Simulation summary

DFT (r2SCAN) predicts that InMgPd6 (P-6m2, No. 187) has a zz component of the Mg electric-field-gradient tensor in its principal axis system of -0.07 ×10²¹ V/m², a ηQ(Mg) of 0.00, a modulus of the magnesium nuclear quadrupole coupling e²Qq/h of 0.360 MHz, a frequency of the uppermost Mg NQR line of 0.108 MHz and a zz component of the In electric-field-gradient tensor in its principal axis system of -0.01 ×10²¹ V/m².
DFT (r2SCAN) predicts that Fe8GaGe2 (Immm, No. 71) has a zz component of the Ga electric-field-gradient tensor in its principal axis system of 0.36 ×10²¹ V/m², a ηQ(Ga) of 0.79, a modulus of the gallium nuclear quadrupole coupling e²Qq/h of 1.49 MHz, a frequency of the uppermost Ga NQR line of 0.819 MHz, a zz component of the Ge electric-field-gradient tensor in its principal axis system of -0.73 ×10²¹ V/m² and a ηQ(Ge) of 0.43.
DFT (r2SCAN) predicts that CIn2OSc6 (Fm-3m, No. 225) has a zz component of the O electric-field-gradient tensor in its principal axis system of 0.00 ×10²¹ V/m².
r2SCAN+rVV10 gives C22H24N2O18 (P-1) a zz component of the N electric-field-gradient tensor in its principal axis system of 2.87 ×10²¹ V/m², a ηQ(N) of 0.26, a modulus of the nitrogen nuclear quadrupole coupling e²Qq/h of 1.42 MHz and a frequency of the uppermost N NQR line of 1.16 MHz.
DFT (r2SCAN) gives CrIrTi2 (P4/mmm, No. 123) a zz component of the Ti electric-field-gradient tensor in its principal axis system of 1.33 ×10²¹ V/m², a ηQ(Ti) of 0.79, a modulus of the titanium nuclear quadrupole coupling e²Qq/h of 7.93 MHz, a frequency of the uppermost Ti NQR line of 1.58 MHz, a zz component of the Cr electric-field-gradient tensor in its principal axis system of -2.84 ×10²¹ V/m² and a ηQ(Cr) of 0.00.
DFT (r2SCAN) predicts that Ca3CuGe3 (C2/m) has a zz component of the Cu electric-field-gradient tensor in its principal axis system of 3.24 ×10²¹ V/m², a ηQ(Cu) of 0.19, a modulus of the copper nuclear quadrupole coupling e²Qq/h of 17.2 MHz and a frequency of the uppermost Cu NQR line of 8.66 MHz.
DFT (r2SCAN) predicts that Ba2MnNpS6 (C2/m) has a zz component of the Ba electric-field-gradient tensor in its principal axis system of -2.90 ×10²¹ V/m², a ηQ(Ba) of 0.70, a modulus of the barium nuclear quadrupole coupling e²Qq/h of 16.5 MHz, a frequency of the uppermost Ba NQR line of 8.92 MHz, a zz component of the Mn electric-field-gradient tensor in its principal axis system of -0.38 ×10²¹ V/m² and a ηQ(Mn) of 0.83.
DFT (r2SCAN) predicts that Ca2MnIr2 (Immm) has a zz component of the Ca electric-field-gradient tensor in its principal axis system of -3.42 ×10²¹ V/m², a ηQ(Ca) of 0.73, a modulus of the calcium nuclear quadrupole coupling e²Qq/h of 3.38 MHz, a frequency of the uppermost Ca NQR line of 0.682 MHz, a zz component of the Mn electric-field-gradient tensor in its principal axis system of 9.46 ×10²¹ V/m² and a ηQ(Mn) of 0.63.